Simulation summary

α-Cr | PBEsol | DOS within ~0.2 eV of E<sub>F</sub>: 0.687 states/eV per atom | ⟨v<sub>F</sub>⟩: 5.375 10⁵ m/s | shear modulus (VRH average): 144.3 GPa | E<sub>VRH</sub>: 370.3 GPa | stiffness matrix element C11: 550.8 GPa | stiffness matrix element C12: 151.6 GPa [experimental value: shear modulus = 115 GPa (polycrystal, 298 K), Young's modulus = 290 GPa (bcc, 293 K), C11 = 348 GPa (bcc), C12 = 67.8 GPa (bcc, single crystal, 298 K, adiabatic)]
ThGa12 [Fm-3m] | AM05 | calculated E<sub>g</sub>: 0.00 eV
beta-P<sub>4</sub>S<sub>5</sub> | PBE0 | calculated lowest direct band-gap energy E<sub>dir</sub>: 4.046 eV
zinc-blende SiGe | PBEsol | polycrystalline longitudinal sound velocity: 6.340 km/s | transverse sound velocity v<sub>t</sub> of the polycrystalline aggregate: 3.801 km/s | Debye temperature Θ<sub>D</sub> from the average sound velocity: 450.6 K
CSi<sub>3</sub> [No. 8] | PBEsol | volume per atom: 13.1 A^3/atom
MgRh<sub>2</sub>Sn [No. 225] | LAK | DOS within ~0.2 eV of E<sub>F</sub>: 0.381 states/eV per atom | ⟨v<sub>F</sub>⟩: 4.519 10⁵ m/s
Zn2CdO3 [Cmc21], +1% biaxial strain in the (001) plane | PBE | strain energy E<sub>s</sub>: 1.407 meV per atom | ⟨σ<sub>∥</sub>⟩ (tension positive): 1.631 GPa
MgCdCu4Si2Se8 [Pm], -2% biaxial strain in the (001) plane | PBEsol | unit-cell parameter a: 6.373 angstrom | lattice constant b: 7.797 angstrom | c: 6.888 angstrom | ρ: 5.234 g/cm³ | ⟨d<sub>NN</sub>⟩: 2.348 angstrom | min. Cd–1NN distance: 2.605 angstrom